Computed values

Compound  Space group  Case  Functional  Remark  Result
KNa4CuO2Se  P4/mmm, tetragonal  -  PBEsol  -  average electron effective mass 0.57 mₑ
CaAlGa3O7  P1  +1% uniaxial strain along [010]  PBEsol  -  average volume per atom 13.3 A^3/atom
Rb2AsPS4  P1, triclinic  -  MS2  doubtful  average electron effective mass 1.24 mₑ
Ca3CdF8  Pm-3m, cubic  -  LDA (VWN)  doubtful: it includes the strain energy of another functional's geometry  mixing energy relative to CaF2 and CdF2 in the Fm-3m structure 2.797 meV/atom
HgZn3S3Te  R3m, rhombohedral  -  PET-MAD-S 1.6+D3(BJ) (machine-learned potential)  without LO-TO splitting  highest-frequency Γ mode without LO–TO splitting 327 cm⁻¹
GeSe2  I-42d, tetragonal  -3% equibiaxial strain in (110)  PBEsol  -  E_strained − E_unstrained 5.493 meV/atom; average in-plane normal stress (+ tensile, − compressive) -1.105 GPa
NiSn2  R-3m, rhombohedral  cell parameters taken from AuSn2  r2SCAN-L  -  computed E_g 0.00 eV
BaAgGaGe2  I-4m2, tetragonal  -  PET-MAD-S 1.6 (machine-learned potential)  -  formation energy from the elements -0.41 eV atom⁻¹